InNaO (space group P4/mmm, tetragonal), (001)-plane biaxial strain: +2.4% by DFT (LDA) => D(E) averaged from about 0.2 eV below to about 0.2 eV above EF 0.216 states/eV per atom, ⟨vF⟩ 5.509 10⁵ m/s, strain energy Es 5.988 meV per atom, average of the two in-plane principal stresses (tension taken as positive) 2.350 GPa
SnTiSe₄, ultrathin sheet by AM05 (remark: doubtful) => D(E) averaged from about 0.2 eV below to about 0.2 eV above EF 0.205 states/eV per atom
InGaNSb (space group R3m, rhombohedral) by DFT-PBE (remark: doubtful) => D(E) averaged from about 0.2 eV below to about 0.2 eV above EF 0.181 states/eV per atom
SnGe₃ (space group P4̄m2, tetragonal) by DFT-r2SCAN => D(E) averaged from about 0.2 eV below to about 0.2 eV above EF 0.027 states/eV per atom